First-principles data

PET-MAD-S 1.6 (machine-learned potential) gives TaNb2Si3C6 [P3m1] (remark: without LO-TO splitting) a top optical phonon of 836 cm⁻¹.
PET-MAD-S 1.6 (machine-learned potential) gives Ba2N2Br [C2/c] (-2.4% uniaxial deformation along [100], cell otherwise fixed) (remark: without LO-TO splitting) a top optical phonon of 1351 cm⁻¹.
DFT-PBEsol predicts that Ge3HfO8 [C2/m] (remark: without LO-TO splitting) has a top optical phonon of 806 cm⁻¹.
PET-OMAD-S (machine-learned potential) gives ordered Hg0.8Zn0.2S [I-4m2] (+1% uniaxial strain parallel to [100]) (remark: without LO-TO splitting) a top optical phonon of 279 cm⁻¹.
DFT-PBEsol predicts that LaZn2Al2 [I4/mmm] (remark: without LO-TO splitting) has a top optical phonon of 273 cm⁻¹.
DFT-PBEsol gives MnNi2 [Fd-3m] (remark: not the ground state; without LO-TO splitting) a top optical phonon of 436 cm⁻¹.
DFT-HSE06 predicts that CsNaIn2Br4 [P2/m] (remark: without LO-TO splitting) has a top optical phonon of 125 cm⁻¹.
DFT-r2SCAN gives Sr2IrCuN2 [Pmmm] (remark: without LO-TO splitting) a top optical phonon of 853 cm⁻¹.
DFT-r2SCAN predicts that La2YNi2 [Cmmm] (remark: without LO-TO splitting) has a top optical phonon of 145 cm⁻¹.
MACE-MPA-0 (machine-learned potential) gives rubidium aluminate [I-42d] (remark: without LO-TO splitting) a top optical phonon of 845 cm⁻¹.
DFT-PBEsol predicts that LiHg2AlSe4 [I-4] (+1% isotropic strain within the (110) plane) (remark: without LO-TO splitting) has a top optical phonon of 357 cm⁻¹.
DFT-r2SCAN predicts that KAg2BiCl6 [R-3] (remark: without LO-TO splitting) has a top optical phonon of 246 cm⁻¹.